With r2SCAN on r2SCAN+rVV10 geometries, we obtain for a surface Zn atom (bonded to 2 F and O, and to Cl of the adsorbate; 1.4 Å below the adsorbate-free surface's top heavy atom) beside reacted HfCl4 (split into Cl3Hf (on F, O and Zn) and Cl (on Zn)) on fluorinated wurtzite ZnO(10-10), with 11.9 F per nm² (coverage 0.75 per nm²) (remark: the surface is metastable, as it has a lower form; other products may be lower) a ground-state partial charge on Zn from Bader analysis of 1.38 e and a Bader charge on core-ionised Zn, counting the hole's positive charge of 1.97 e.